Simulation summary

r2SCAN meta-GGA predicts that monoclinic Zr<sub>6</sub>As<sub>2</sub>O (space group C2/m) has an average imaginary part of the interband relative permittivity (800–2500 nm) of 34.

r2SCAN meta-GGA gives VRh (space group P4/mmm) an average imaginary part of the interband relative permittivity (800–2500 nm) of 21.

r2SCAN meta-GGA predicts that orthorhombic Ga<sub>9</sub>Pt<sub>2</sub>Tb<sub>3</sub> (space group Immm) has an average imaginary part of the interband relative permittivity (800–2500 nm) of 31.

r2SCAN meta-GGA predicts that Ca2Rh2Sn (space group P4/mbm) has an average imaginary part of the interband relative permittivity (800–2500 nm) of 23.